Q: What does r2SCAN+rVV10 give for the potassium fluoride (100)/RbYS2(11-20) interface, coincidence cell 2?
A: The interfacial work of separation is 0.483 J/m2, the shortest interfacial contact distance is 2.19 angstrom and the interface dipole Δ is -1.97 eV.

Q: What does r2SCAN+rVV10 give for F-43m ZnS(111)A on P-3m1 MgBr2(0001)?
A: The interfacial work of separation is 0.129 J/m2, the shortest interfacial contact distance is 3.53 angstrom and the interface dipole Δ is 0.0559 eV.